Computed values

clean TiN(100) surface, reaction [C4H9S]* + ZrCl4 → Cl* + [C4H9S]ZrCl3 at a full inhibitor layer of butanethiol (bound by BuSH → C4H9S* + ½ H2; 5.6 per nm²), 1.78 nm² periodic slab, gas held at 10 Pa / transition-state theory on r2SCAN+rVV10 (remark: not checked against measurements; from a constrained structure, not a true saddle; in the adsorbed product the ligand only bridges to the surface; other bonds change too; the reference layer relaxed to a lower form; the top may be a constrained point on the way into the layer; with estimated vibrations) / log10 of the reverse rate constant in s⁻¹ (250 °C) -3.8
bare tungsten(110), reaction Mo(cht)(CO)3 → Mo(cht)(CO)2* + CO* (Mo(cht)(CO)3 = tricarbonyl(cycloheptatriene)molybdenum) at a full inhibitor layer of bis(dimethylamino)dimethylsilane (bound by SiMe2(NMe2)2 → SiC4H12N* + C2H6N*; 1.3 per nm²), 1.48 nm² periodic slab, gas held at 10 Pa / transition-state theory on rev-vdW-DF2//r2SCAN+rVV10 (remark: not checked against measurements; a spectator ligand has slipped on or left its metal; from a constrained structure, not a true saddle; the inhibitors move aside, over an unknown barrier; the rate leaves out the wait in a deeper state, so may be far too fast; the top may be a constrained point on the way into the layer; with estimated vibrations) / log10 of the reverse rate constant in s⁻¹ (250 °C) -20.5
bare ruthenium(0001), reaction CH3S* → CH3* + S* at a full inhibitor layer of methanethiol (bound by MeSH → CH3S* + ½ H2; 6.3 per nm²), surface cell area 1.57 nm² / transition-state theory on r2SCAN+rVV10 (remark: this method missed its lab check on layers' densities and losses; the products may lie far above their lowest places) / log10 of the reverse rate constant in s⁻¹ (250 °C) 6.7
bare Mo(110), reaction C4H10N* → C4H9* + HN* at a full inhibitor layer of butylamine (bound by BuNH2 → C4H10N* + ½ H2; 5.9 per nm²), 1.54 nm² cell / transition-state theory on optB88-vdW//r2SCAN+rVV10 (remark: r2SCAN+rVV10 missed its lab check on layers' densities and losses; the products may lie far above their lowest places; with estimated vibrations) / log10 of the reverse rate constant in s⁻¹ (250 °C) -0.4
amorphous Ta2O5 with 4.7 OH per nm², reaction O-H* + Mo(PhEt)2 → O-Mo(PhEt)(PhEt·H)* (Mo(PhEt)2 = bis(ethylbenzene)molybdenum), 1.27 nm² cell, gas at 10 Pa / transition-state theory on HSE06-D3(BJ)//r2SCAN+rVV10 (remark: r2SCAN+rVV10 missed its lab check on sticking probabilities; a lower path may exist; crowded by its periodic images; one patch of a glass that a learned potential made; the path runs on past a lower product; the slab has a lower form) / log10 of the reverse rate constant in s⁻¹ (250 °C) 7.4
amorphous HfO2 with 6.7 OH per nm², reaction O-H* + Hf(NMe2)4 → O-Hf(NMe2)3* + HNMe2 (Hf(NMe2)4 = tetrakis(dimethylamido)hafnium) at a full inhibitor layer of butylphosphonic acid (bound by BuPO3H2 + OH* → PC4H10O3* + H2O; 3.3 per nm²), less one molecule per cell,, 1.19 nm² cell, gas at 10 Pa / transition-state theory on ωB97M-V//r2SCAN+rVV10 (remark: not checked against measurements; one patch of a glass that a learned potential made; other bonds change too; with estimated vibrations) / log10 of the reverse rate constant in s⁻¹ (250 °C) -4.9
a-SiO2 (4.1 OH/nm²), reaction C4H10O3P* + H* → BuPO3H2 at a full inhibitor layer of butylphosphonic acid (bound by BuPO3H2 + OH* → PC4H10O3* + H2O; 3.4 per nm²), surface cell area 1.45 nm² / transition-state theory on rev-vdW-DF2//r2SCAN+rVV10 (remark: r2SCAN+rVV10 missed its lab check on layers' densities and losses; one patch of a glass that a learned potential made; other bonds change too; the slab has a lower form) / log10 of the reverse rate constant in s⁻¹ (250 °C) 2.0 / Arrhenius activation energy of desorption of the gaseous product (250 °C) 2.54 eV / log10 of the rate constant of desorption of the gaseous product in s⁻¹ (250 °C) -4.1
bare Cu(111), reaction HfCp(NMe2)3 → C11H22HfN3* + H* (by C-H scission; HfCp(NMe2)3 = (cyclopentadienyl)tris(dimethylamido)hafnium) at a full inhibitor layer of 1,3-dimethylimidazol-2-ylidene (bound by IMe → C5H7N2* + ½ H2; 3.4 per nm²), 1.48 nm² cell, gas at 10 Pa / transition-state theory on r2SCAN+rVV10 (remark: not checked against measurements; a product has no bond to the surface, and might desorb; the inhibitors move aside, over an unknown barrier; with estimated vibrations) / log10 of the reverse rate constant in s⁻¹ (250 °C) 7.3
a-Al2O3 (7.2 OH/nm²), reaction OH* + PhPO3H2 → C6H6O3P* + H2O (PhPO3H2 = phenylphosphonic acid), 1.11 nm² periodic slab, gas held at 10 Pa / transition-state theory on ωB97M-V//r2SCAN+rVV10 (remark: r2SCAN+rVV10 missed its lab check on sticking probabilities; one patch of a glass that a learned potential made; the slab has a lower form; with estimated vibrations) / log10 of the reverse rate constant in s⁻¹ (250 °C) 9.2 / log10 of the reaction probability per collision (250 °C) 0.0
amorphous Si3N4 with 4.3 NH2 and 4.3 NH per nm², reaction N-H* + MoCl5 → N-MoCl4* + HCl at a full inhibitor layer of 2,2,6,6-tetramethyl-3,5-heptanedione (enol) (bound by Hthd + NH2* → C11H19O2* + NH3; 1.7 per nm²), 1.16 nm² cell, gas at 10 Pa / transition-state theory on r2SCAN+rVV10 (remark: not checked against measurements; a higher saddle may lie on the way; from a constrained structure, not a true saddle; its edge-sharing tetrahedra may be unusually reactive; one patch of a glass that a learned potential made; the by-product is still bonded; the slab has a lower form; with estimated vibrations) / log10 of the reverse rate constant in s⁻¹ (400 °C) 11.3